Simulation summary

Crystal; Space group; System; Functional; Remark; Result
MoSi2; I4/mmm; free-standing 1.81 nm thick (110) film, 8 atomic layers, with 5.6 F atoms/nm² adsorbed in an ordered layer on the top face, 300 K, current along [1-10]; r²SCAN; not checked against measurements; "ballistic conductance per width (Fermi level shifted by -0.2 eV) 7.81 G₀/nm; ballistic conductance per width (Fermi level shifted by -0.1 eV) 6.24 G₀/nm; ballistic conductance per width (Fermi level shifted by +0.1 eV) 5.89 G₀/nm; ballistic conductance per width (Fermi level shifted by +0.2 eV) 6.58 G₀/nm"
MoP; P-6m2; free-standing 1.11 nm thick (0001) film, 7 atomic layers, both faces Mo-terminated, with 5.5 N atoms/nm² adsorbed in an ordered layer on the top face, 300 K, current along [1-100]; r²SCAN; not checked against measurements; "ballistic conductance per width 6.62 G₀/nm; ballistic conductance per cross-sectional area 0.461 ×10¹⁵ S/m²; ratio to the bulk's ballistic conductance per area 0.777; ratio to the bulk's conductivity (at the same constant relaxation time) 0.340; ratio to the clean film's ballistic conductance (along the same crystal direction) 0.798"
tetragonal CuAl2; I4/mcm; substrate-free layer, 0.99 nm thick, parallel to the (110) plane, 9 atomic layers, symmetric Al termination, as-cut d_12 = 1.35 Å to the subsurface Al layer, T = 300 K, I ∥ [1-1-1]; RPBE on rescaled r²SCAN geometries; not checked against measurements; "ballistic conductance per width 12.6 G₀/nm; ballistic conductance per cross-sectional area 0.965 ×10¹⁵ S/m²; ratio to the bulk's ballistic conductance per area 0.994; ratio to the bulk's conductivity (at the same constant relaxation time) 0.773"
cubic Cu; Fm-3m; substrate-free layer, 3.03 nm thick, parallel to the (110) plane, at 300 K, for charge transport in the [001] direction in a slab of 24 atomic planes; r²SCAN; not checked against measurements; "ballistic conductance per width 36.0 G₀/nm; ballistic conductance per cross-sectional area 0.919 ×10¹⁵ S/m²; ratio to the bulk's ballistic conductance per area 0.830; ratio to the bulk's conductivity (at the same constant relaxation time) 0.753"